First-principles data

According to r²SCAN, Nd₃TaO₇ (C222₁) (temperature: 300) has a largest eigenvalue of κ_lat (r2SCAN, phonon BTE, T = 300 K) of 4.21 W/(m K), an isotopically pure average lattice thermal conductivity at 300 K (r2SCAN, BTE) of 2.99 W/(m K), a four-phonon scattering fraction for heat-carrying modes at 300 K from the Boltzmann transport equation with r2SCAN of 16 %, a κ-weighted median phonon MFP (r2SCAN, BTE, 300 K) of 35.8 nm, a phononic thermal conductivity κph parallel to the crystallographic a axis at 300 K from the BTE at the r2SCAN level of 2.64 W/(m K) and a b-axis κl at T = 300 K obtained by solving the BTE with the r²SCAN functional of 2.08 W/(m K). According to HSE, CdMnSe₂ (P-4m2) has a calculated bandgap energy of 2.4 eV.